Calculated properties

r2SCAN gives an In atom (with a share of the trapped electrons; neighbours O at 2.10, 2.26, 2.31, 2.42 and 2.53 Å; nearest metal Zn at 2.70 Å; 2.94 Å from the defect) at interstitial H (charge -1; as a hydroxyl; nearest metals Zn at 2.5 Å, In at 2.9 Å, Ga at 3.3 Å, Ga at 3.4 Å and Zn at 3.6 Å) in amorphous InGaZnO4 of low density (4.75 g/cm³) (remark: a learned potential made the glass; it may ionize in a larger cell; metals trap two of the electrons, and in HSE06 such forms are almost never as stable as charge +1) a defect-induced increase in the s-electron population of the atom's sphere of 0.12.
r2SCAN predicts that a Ga atom (with a share of the trapped electrons; neighbours O at 1.82, 1.94 and 2.02 Å; nearest metal Zn at 2.34 Å; 2.41 Å from the defect) at interstitial H (charge -1; as a hydroxyl; nearest metals Ga at 2.4 Å, In at 2.7 Å, In at 2.7 Å, In at 2.8 Å and In at 2.8 Å) in amorphous indium gallium zinc oxide with an atomic ratio of In:Ga:Zn = 2:1:1 (remark: a learned potential made the glass; metals trap two of the electrons, and in HSE06 such forms are almost never as stable as charge +1) has a defect-induced increase in the s-electron population of the atom's sphere of 0.13.
r2SCAN gives a Ga atom (with a share of the trapped electrons; neighbours O at 1.91, 1.98, 2.00 and 2.13 Å; nearest metal Ga at 2.67 Å; 1.66 Å from the defect) at an O vacancy (charge 0; the missing O was bonded to 1 In and 2 Ga; nearest metals Ga at 1.3 Å, Ga at 1.7 Å, In at 2.5 Å, Ga at 3.1 Å and Ga at 3.4 Å) in amorphous In-Ga-Zn oxide (In:Ga:Zn = 1:4:1) (remark: a learned potential made the glass) a defect-induced increase in the s-electron population of the atom's sphere of 0.06.
r2SCAN predicts that an In atom (with a share of the trapped electrons; neighbours O at 2.18, 2.23, 2.27, 2.29 and 2.42 Å; nearest metal Ga at 2.64 Å; 2.75 Å from the defect) at interstitial H (charge -1; as a hydroxyl; nearest metals Zn at 2.3 Å, Ga at 2.4 Å, Ga at 2.4 Å, In at 2.8 Å and In at 2.9 Å) in amorphous indium gallium zinc oxide with an atomic ratio of In:Ga:Zn = 2:2:1 (remark: a learned potential made the glass; it may ionize in a larger cell; metals trap two of the electrons, and in HSE06 such forms are almost never as stable as charge +1) has a defect-induced increase in the s-electron population of the atom's sphere of 0.08.
r2SCAN predicts that an In atom (with a share of the trapped electrons; neighbours O at 2.22, 2.26, 2.30, 2.34 and 2.35 Å; nearest metal Zn at 2.60 Å; 2.82 Å from the defect) at interstitial H (charge -1; as a hydroxyl; nearest metals Zn at 2.5 Å, In at 2.8 Å, In at 2.8 Å, Ga at 3.0 Å and Ga at 3.1 Å) in amorphous In-Ga-Zn oxide (In:Ga:Zn = 4:1:1) (remark: a learned potential made the glass; it may ionize in a larger cell; metals trap two of the electrons, and in HSE06 such forms are almost never as stable as charge +1) has a defect-induced increase in the s-electron population of the atom's sphere of 0.09.
r2SCAN predicts that a Zn atom (with a share of the trapped electrons; neighbours O at 1.94, 1.96 and 2.16 Å; nearest metal Zn at 2.53 Å; 2.77 Å from the defect) at interstitial H (charge -1; as a hydroxyl; nearest metals Ga at 2.5 Å, Zn at 2.8 Å, In at 2.9 Å, Ga at 3.0 Å and Zn at 3.3 Å) in amorphous indium gallium zinc oxide with an atomic ratio of In:Ga:Zn = 1:1:2 (remark: a learned potential made the glass; metals trap two of the electrons, and in HSE06 such forms are almost never as stable as charge +1; includes a lasting rearrangement of the glass) has a defect-induced increase in the s-electron population of the atom's sphere of 0.09.
r2SCAN predicts that a Ga atom (with a share of the trapped electrons; neighbours O at 2.02, 2.06 and 2.12 Å; nearest metal Ga at 2.85 Å; 3.99 Å from the defect) at interstitial H (charge -1; as a hydroxyl; nearest metals Zn at 2.4 Å, Ga at 2.5 Å, Zn at 2.6 Å, Ga at 2.7 Å and Zn at 2.7 Å) in amorphous indium gallium zinc oxide with an atomic ratio of In:Ga:Zn = 1:2:1 (remark: a learned potential made the glass; it may ionize in a larger cell; metals trap two of the electrons, and in HSE06 such forms are almost never as stable as charge +1) has a defect-induced increase in the s-electron population of the atom's sphere of 0.29.